{"compound": "rhombohedral ordered Cs₀.₅K₀.₅NbO₃", "space_group": "R3m", "method": "PBEsol", "maximum phonon frequency at Γ (simulation cell) [cm⁻¹]": 842.3}
{"compound": "Mn5Fe", "space_group": "P-62m", "method": "MEAM (force field)", "volume per atom [A^3/atom]": 12.3}
{"compound": "MgAlIn2", "space_group": "I-4m2", "system": "+1.5% biaxial strain in the (001) plane", "method": "HSE06", "lowest ω_opt(Γ) (< 0 if imaginary) [cm⁻¹]": 83.70}
{"compound": "CdHe2SnF6", "space_group": "Fm-3m", "method": "EV93", "remark": "doubtful", "mh* (harmonic average over directions) [m_e]": 1.053}